Simulation summary

Compound	Symmetry	System	Theory	Strain-induced change in total energy [meV atom⁻¹]	Mean in-plane stress (negative in compression) [GPa]
In3GaN2As2	Cm	-1% biaxial strain in the (010) plane	HSE06 hybrid DFT	2.239	-1.869